Calculated properties

formula  case  method  remark  result
surface reaction CH$_{3}$C(CH$_{2}$)NH$_{2}$_ads → CH$_{2}$C(CH$_{2}$)NH$_{2}$_ads + H_ads on NiSi(010) terminated by both Ni and Si atoms (axis convention b < a < c)  -  optB88-vdW//rev-vdW-DF2  the same calculation in rev-vdW-DF2 missed its lab check; a much lower path may exist  forward activation barrier from the adsorbed reactant 1.52 eV; E$_{TS}$ − E(gas-phase reactant) -0.85 eV
dissociation of adsorbed HF into adsorbed F and H on Si-terminated HfSi(210), lattice axes ordered b < c < a  -  r²SCAN+rVV10//rev-vdW-DF2  the same calculation in rev-vdW-DF2 missed its lab check  forward activation barrier from the adsorbed reactant 0.04 eV; E$_{TS}$ − E(gas-phase reactant) -0.71 eV
dissociation of adsorbed CH$_{2}$NC into adsorbed CH$_{2}$ and CN on the Si-terminated Mo$_{5}$Si$_{3}$(110) surface  -  RPBE//rev-vdW-DF2  -  forward activation barrier from the adsorbed reactant 1.40 eV
Al(CH$_{3}$)$_{2}$Cl* → Al(CH$_{3}$)$_{2}$* + Cl* step on Al$_{3}$Ta(110) with Al termination and 8.6 Cl per nm² preadsorbed  A = 1.4 nm²  rev-vdW-DF2  this method missed its lab check on clean surfaces' barriers; the surface itself rearranges; an adsorbed state may be short-lived; the layer has a lower arrangement that the search missed; the layer rearranges into a higher form than its reference, and a lower one may exist; may include a further rebuilding of the surface; the reactant is unbound in this method, so this means little  forward activation barrier from the adsorbed reactant 1.00 eV
CH$_{3}$OH* → CH$_{2}$OH* + H* on Ru(0001) precovered with 11.8 F/nm²  A = 1.02 nm²  RPBE//rev-vdW-DF2  the barrier may be too high, as the path starts above the reactants' lowest state  forward activation barrier from the adsorbed reactant 1.68 eV; transition-state energy relative to that on the clean surface, both referenced to the gas phase 0.38 eV
reaction AlCl3* → AlCl2* + Cl* on Al-terminated RuAl(100) precovered with 1.9 tmm per nm²  1.07 nm² cell, tmm: trimethylenemethane  r²SCAN+rVV10//rev-vdW-DF2  the same calculation in rev-vdW-DF2 missed its lab check on clean surfaces' barriers; the saddle has no imaginary mode on a rigid slab; the saddle is mainly another motion than the bond's breaking  forward activation barrier from the adsorbed reactant 1.32 eV; E$_{TS}$ − E(gas-phase reactant) -1.40 eV
bond scission of adsorbed CH$_{2}$CH that gives C$_{2}$H$_{2}$* and H* on rhodium (100)  -  optB88-vdW//rev-vdW-DF2  the same calculation in rev-vdW-DF2 missed its lab check  forward activation barrier from the adsorbed reactant 0.12 eV
surface reaction BHOC(CH$_{3}$)(CHC(CH$_{3}$)(O))_ads → acac_ads + BH_ads on Ir(100)  acac: acetylacetonate  r²SCAN+rVV10//rev-vdW-DF2  the same calculation in rev-vdW-DF2 missed its lab check  forward activation barrier from the adsorbed reactant 0.70 eV
reaction Ni(EtCp)2* → Ni(cyclo[C(CHCH3)CHCHCHCH])(EtCp)* + H* on Al/Ni-terminated NiAl(110) precovered with 11.0 H per nm²  A = 1.64 nm²  rev-vdW-DF2  this method missed its lab check on clean surfaces' barriers  forward activation barrier from the adsorbed reactant 1.16 eV; E$_{TS}$ − E(gas-phase reactant) 0.25 eV; transition-state energy relative to that on the clean surface, both referenced to the gas phase 0.42 eV
loss of one I atom from adsorbed AlHI to the surface, forming AlH* and I*, on Al-terminated Ni$_{2}$Al$_{3}$(10$\bar{1}$1)  -  optB88-vdW//rev-vdW-DF2  the same calculation in rev-vdW-DF2 missed its lab check; the saddle has no imaginary mode on a rigid slab  forward activation barrier from the adsorbed reactant 0.19 eV
the reaction Hf(NH3)I* → HfI* + NH3* on Hf/N-terminated HfN(100)  -  optB88-vdW//rev-vdW-DF2  the same calculation in rev-vdW-DF2 missed its lab check; the saddle is mainly another motion than the bond's breaking  forward activation barrier from the adsorbed reactant 0.67 eV
the reaction [CH3][N]1[SiH]2[N]([CH3])[C]12[CH3]* → [CH3][N]1[Si]2[N]([CH3])[C]12[CH3]* + H* on Ni(111)  -  RPBE//rev-vdW-DF2  it probably has a faster way to split  forward activation barrier from the adsorbed reactant 0.02 eV; E$_{TS}$ − E(gas-phase reactant) -2.42 eV
CHCHCH(a) → C$_{2}$H$_{2}$(a) + CH(a), CoSi$_{2}$(110), Co/Si termination  -  r²SCAN+rVV10//rev-vdW-DF2  the same calculation in rev-vdW-DF2 missed its lab check; the barrier may be too low, as DFT didn't follow the whole path; a much lower path may exist  forward activation barrier from the adsorbed reactant 2.32 eV
the reaction SiH2Cl2* → SiHCl2* + H* on Si-terminated Mo3Si(110) precovered with 3.7 N(CH3)2 per nm²  1.35 nm² cell  r²SCAN+rVV10//rev-vdW-DF2  the same calculation in rev-vdW-DF2 missed its lab check on clean surfaces' barriers; the layer rearranges into a higher form than its reference, and a lower one may exist; the search may have missed a lower arrangement of the layer  forward activation barrier from the adsorbed reactant 0.32 eV; activation energy of the reverse reaction from the separately adsorbed products 0.09 eV; E$_{TS}$ − E(gas-phase reactant) -1.12 eV; transition-state energy relative to that on the clean surface, both referenced to the gas phase 0.36 eV
adsorbed Al(CH$_{3}$)ClI → adsorbed Al(CH$_{3}$)I + adsorbed Cl on θ-CuAl$_{2}$(101) with Al/Cu termination  -  optB88-vdW//rev-vdW-DF2  the same calculation in rev-vdW-DF2 missed its lab check; the top lies below the separated reactants or products  forward activation barrier from the adsorbed reactant 0.05 eV; E$_{TS}$ − E(gas-phase reactant) -1.55 eV
reaction Al(CH$_{3}$)$_{2}$Cl* → Al(CH$_{3}$)Cl* + CH$_{3}$* on Al/Co-terminated CoAl(110) precovered with 6.6 CO per nm²  A = 0.91 nm²  r²SCAN+rVV10//rev-vdW-DF2  the same calculation in rev-vdW-DF2 missed its lab check on clean surfaces' barriers; the saddle has no imaginary mode on a rigid slab; the layer rearranges into a higher form than its reference, and a lower one may exist; the slab's lower magnetic state isn't used  forward activation barrier from the adsorbed reactant 0.01 eV; E$_{TS}$ − E(gas-phase reactant) -1.11 eV
the reaction Si2Cl6* → 2 SiCl3* on Si-terminated TaSi2(10-12) precovered with 6.5 CH3 per nm²  1.53 nm² cell  RPBE//rev-vdW-DF2  the surface itself rearranges; the barrier may be too low, as DFT didn't follow the whole path; the reactant is unbound in this method, so this means little  forward activation barrier from the adsorbed reactant 2.43 eV
reaction MoO2(acac)2* → MoO2(acac)* + acac* on Mo(110) precovered with 24.0 B per nm²  1.75 nm² cell, acac: acetylacetonate  RPBE//rev-vdW-DF2  a ligand has nearly left the adsorbed molecule; the search may have missed a lower arrangement of the layer; the saddle is mainly another motion than the bond's breaking  forward activation barrier from the adsorbed reactant 1.43 eV
reaction Co(acac)3* → Co(CH3C(O)CHC(CH2)O)(acac)2* + H* on Co/Si-terminated CoSi(100) precovered with 1.9 N(CH3)2 per nm²  1.56 nm² cell, acac: acetylacetonate  r²SCAN+rVV10//rev-vdW-DF2  the same calculation in rev-vdW-DF2 missed its lab check on clean surfaces' barriers; the energy of spin polarization is rev-vdW-DF2's; the slab's lower magnetic state isn't used  forward activation barrier from the adsorbed reactant 0.70 eV; transition-state energy relative to that on the clean surface, both referenced to the gas phase 0.98 eV
the reaction MoH2Cp2* → MoHCp2* + H* on Mo/Si-terminated tetragonal MoSi2(110)  -  rev-vdW-DF2  this method missed its lab check  forward activation barrier from the adsorbed reactant 0.34 eV; E$_{TS}$ − E(gas-phase reactant) -2.48 eV
reaction Si2Cl6* → SiCl2SiCl3* + Cl* on Si-terminated IrSi(011) (axes b < a < c) precovered with 3.8 PF3 per nm²  A = 1.57 nm²  rev-vdW-DF2  this method missed its lab check on clean surfaces' barriers; the saddle has no imaginary mode on a rigid slab; the saddle is mainly another motion than the bond's breaking  forward activation barrier from the adsorbed reactant 1.38 eV; E$_{TS}$ − E(gas-phase reactant) 0.87 eV; transition-state energy relative to that on the clean surface, both referenced to the gas phase 0.75 eV
reaction vtms* → Si(CH3)3* + CH2CH* on Al/Cu-terminated η2-CuAl(001) (axes b < c < a)  vtms: vinyltrimethylsilane, SiC5H12  rev-vdW-DF2  this method missed its lab check  forward activation barrier from the adsorbed reactant 1.68 eV; E$_{TS}$ − E(gas-phase reactant) 0.01 eV
Si$_{3}$H$_{8}$* dissociation to SiH$_{3}$SiH$_{2}$* and SiH$_{3}$* on the Si-terminated NbSi$_{2}$(10$\bar{1}$2) surface at a precoverage of 6.5 Br nm⁻²  A = 1.53 nm²  r²SCAN+rVV10//rev-vdW-DF2  the same calculation in rev-vdW-DF2 missed its lab check on clean surfaces' barriers; the surface itself rearranges; an adsorbed state may be short-lived; the layer rearranges into a higher form than its reference, and a lower one may exist; only an estimate, as no saddle converged  forward activation barrier from the adsorbed reactant 2.38 eV
reaction Sc(MeCp)3* → Sc(MeCp)2* + (MeCp)* on Al/Sc-terminated Al3Sc(111) precovered with 15.3 Al per nm²  A = 2.03 nm²  r²SCAN+rVV10//rev-vdW-DF2  the same calculation in rev-vdW-DF2 missed its lab check on clean surfaces' barriers; the surface itself rearranges; the barrier may be too high, as the path starts above the reactants' lowest state; only an estimate, as no saddle converged  forward activation barrier from the adsorbed reactant 1.06 eV
elementary step Pt(cod)(ads) → Pt(ads) + cod(ads) on Pt(111)  cod: 1,5-cyclooctadiene  optB88-vdW//rev-vdW-DF2  the same calculation in rev-vdW-DF2 missed its lab check; a much lower path may exist; DFT didn't follow the whole path  forward activation barrier from the adsorbed reactant 2.24 eV
the reaction SiN(CH3)2* → N(CH3)2* + Si* on Si/Ti-terminated Ti5Si3(0001)  -  r²SCAN+rVV10//rev-vdW-DF2  the same calculation in rev-vdW-DF2 missed its lab check; run without spin, with rev-vdW-DF2's change with spin added; the program warned about an electronic state  forward activation barrier from the adsorbed reactant 1.06 eV
Al(CH$_{3}$)Cl* fragmentation step giving AlCl* + CH$_{3}$* on an Co(0001) slab  -  optB88-vdW//rev-vdW-DF2  the same calculation in rev-vdW-DF2 missed its lab check  forward activation barrier from the adsorbed reactant 0.42 eV